Calculated properties

Compound, Case, Theory, Remark, "log10 of the net turnover frequency in s⁻¹ at 150 °C, neglecting competing reactions", "log10 of the net turnover frequency in s⁻¹ at 250 °C, neglecting competing reactions", "log10 of the net turnover frequency in s⁻¹ at 350 °C, neglecting competing reactions"
amorphous HfO2 with 6.7 OH per nm², "reaction HfCl4 → HfCl3* + Cl* at a full inhibitor layer of butyltrihydroxysilane (bound by Si(nBu)(OH)3 + OH* → SiC4H11O3* + H2O; 4.2 per nm²), less one molecule per cell,, 1.19 nm² cell, gas at 10 Pa", transition-state theory on optB88-vdW//r2SCAN+rVV10, "not checked against measurements; from a constrained structure, not a true saddle; one patch of a glass that a learned potential made; other bonds change too; the inhibitors move aside, over an unknown barrier; the product can fall back, so it assumes a further step that takes 1 s; the reference layer relaxed to a lower form; the top may be a constrained point on the way into the layer; with estimated vibrations", -1.7, -1.4, -1.5